Compound & Case & Method & Remark & ¹⁷O quadrupole coupling constant (C_Q) [MHz] \\
\hline
amorphous InGaZnO4 of low density (5.24 g/cm³) & O atom (bonded to 2 In and 2 Zn; 3.83 Å from the defect) at interstitial H (charge -1; as a hydroxyl; nearest metals Zn at 2.7 Å, In at 2.8 Å, Ga at 2.8 Å, In at 3.0 Å and Zn at 3.1 Å) & LAK on r2SCAN geometries & such values missed their lab check; a learned potential made the glass; metals trap two of the electrons, and in HSE06 such forms are almost never as stable as charge +1; includes a lasting rearrangement of the glass & -2.12 \\
amorphous In-Zn oxide (In:Zn = 1:3) & O atom (bonded to 1 In and 3 Zn; 2.65 Å from the defect) at an O vacancy holding two H (charge 0; as two H on metals; the missing O was bonded to 3 In and 1 Zn; nearest metals In at 2.1 Å, Zn at 2.1 Å, In at 2.2 Å, In at 2.6 Å and Zn at 2.9 Å) & HSE06 on r2SCAN geometries & such values missed their lab check; a learned potential made the glass & 2.75 \\